DFT results

With LDA, we obtain for Ni7Ge2Si2 (#156) (remark: doubtful: it includes the strain energy of another functional's geometry) a formation energy of -0.41 eV per atom.

With r²SCAN, we obtain for Pb3HgSe2Te2 (Amm2) a formation energy of -0.45 eV per atom.